First-principles data

With HSE06, we obtain for ZnSn2O3 [Cmc21, no. 36] a net moment of 0.00 μB per atom.